tetragonal SrHg₂F₈ (space group No. 97) was studied in r2SCAN meta-GGA, where its quadrupole coupling size (Hg) equals 194 MHz and its highest NQR line (Hg) equals 101 MHz.

CaIr2Al3 (space group Cmcm) was studied in r2SCAN meta-GGA, where its quadrupole coupling size (Ir) equals 606 MHz and its highest NQR line (Ir) equals 303 MHz.

Within r2SCAN meta-GGA, tetragonal Ca₂Ni₃AuGe₄ (space group No. 115) is found to have a quadrupole coupling size (Au) of 53.6 MHz and a highest NQR line (Au) of 26.8 MHz.

orthorhombic CaAu₂Sb (space group No. 47) was studied in r2SCAN meta-GGA, where its quadrupole coupling size (Au) equals 475 MHz and its highest NQR line (Au) equals 243 MHz.